Within optB88-vdW//r2SCAN+rVV10, the reaction Ru(dmbd)(CO)2* + H2 → Ru(dmbd)(CO)2(H2) (which leaves the surface) on amorphous HfO2 with 6.7 OH per nm², carrying the product of Ru(dmbd)(CO)3 → Ru(dmbd)(CO)2* + CO (1.19 nm² cell) (remark: not checked against measurements; one patch of a glass that a learned potential made; the precursor's own reaction is doubtful) is found to have an activation barrier from the adsorbed state of 0.65 eV, a reaction energy to the adsorbed products, relative to the separated reactants of 0.09 eV and a gaseous product desorption energy of 0.91 eV.
Within rev-vdW-DF2//r2SCAN+rVV10, the reaction Mo(PhEt)2 → C16H19Mo* + H* (by C-H scission; Mo(PhEt)2 = bis(ethylbenzene)molybdenum) on bare Cu(111) (1.48 nm² cell) (remark: r2SCAN+rVV10 missed its lab check on barriers; crowded by its periodic images; the adsorbed molecule is an ion; the path was followed in a higher electronic state; the saddle may be that of another motion) is found to have an activation barrier from the adsorbed state of 1.62 eV.
The reaction N-H* + HfCp(NMe2)3 → N-Hf(C5H5)(NMe2)2* + HNMe2 (HfCp(NMe2)3 = (cyclopentadienyl)tris(dimethylamido)hafnium) on Si-H/NH-terminated β-Si3N4(0001) (6.0 and 6.0 nm⁻², respectively) (1.50 nm² cell) was studied in ωB97M-V//r2SCAN+rVV10 (remark: r2SCAN+rVV10 missed its lab check on barriers), where its activation barrier from the adsorbed state equals 1.49 eV and its transition-state energy relative to the separated reactants equals 0.57 eV.
Within rev-vdW-DF2//r2SCAN+rVV10, the reaction O-H* + AlH3(NMe3) → O-AlH2(NMe3)* + H2 (AlH3(NMe3) = trihydrido(trimethylamine)aluminium) on OH-terminated amorphous SiO2 (4.1 OH nm⁻²) (1.45 nm² cell) (remark: r2SCAN+rVV10 missed its lab check on barriers; one patch of a glass that a learned potential made; the slab has a lower form) is found to have an activation barrier from the adsorbed state of 0.45 eV and a transition-state energy relative to the separated reactants of -0.70 eV.
The reaction C6H15OSi* + H2 → C6H16OSi + H* at a full inhibitor layer of butyl(dimethylamino)dimethylsilane (bound by SiMe2(nBu)(NMe2) + H* → SiC6H15* + C2H7N; 2.7 per nm²) on OH-terminated amorphous Al2O3 (7.2 OH nm⁻²) (1.11 nm² cell) was studied in rev-vdW-DF2//r2SCAN+rVV10 (remark: r2SCAN+rVV10 missed its lab check on layers' densities and losses; one patch of a glass that a learned potential made; the slab has a lower form), where its activation barrier from the adsorbed state equals 1.83 eV, its transition-state energy relative to the separated reactants equals 1.78 eV, its reaction energy to the adsorbed products, relative to the separated reactants equals 1.75 eV, its E(separated products) − E(separated reactants) equals 2.08 eV and its gaseous product desorption energy equals 0.33 eV.
Within optB88-vdW//r2SCAN+rVV10, the reaction [C4H9S]* + ZrCp(NMe2)3 → NMe2* + [C4H9S]Zr(C5H5)(NMe2)2 (ZrCp(NMe2)3 = (cyclopentadienyl)tris(dimethylamido)zirconium) at a full inhibitor layer of butanethiol (bound by BuSH → C4H9S* + ½ H2; 5.6 per nm²), less one molecule per cell, on bare TiN(100) (1.78 nm² cell) (remark: not checked against measurements; from a constrained structure, not a true saddle; its electronic state is in doubt; the reference layer relaxed to a lower form) is found to have an activation barrier from the adsorbed state of 4.84 eV.
Within r2SCAN+rVV10, the reaction Ta(NtBu)(NMe2)3 → C10H26N4Ta* + H* (by C-H scission; Ta(NtBu)(NMe2)3 = (tert-butylimido)tris(dimethylamido)tantalum) at a full inhibitor layer of butanethiol (bound by BuSH → C4H9S* + ½ H2; 5.9 per nm²), less one molecule per cell, on clean Mo(110) (1.54 nm² cell) (remark: not checked against measurements; from a constrained structure, not a true saddle; its electronic state is in doubt) is found to have an activation barrier from the adsorbed state of 3.31 eV.
The reaction N-H* + MoCl5 → N-MoCl4* + HCl on Si(100)-(2×1):NH2,H (one pair per dimer, NH2 confined to one side of the dimer row) (1.18 nm² cell) was studied in rev-vdW-DF2//r2SCAN+rVV10 (remark: r2SCAN+rVV10 missed its lab check on barriers; a higher saddle may lie on the way; includes a rearrangement of the surface; the adsorbed molecule has a nearly broken bond; the saddle covers only part of the step; the saddle may be that of another motion), where its activation barrier from the adsorbed state equals 0.62 eV.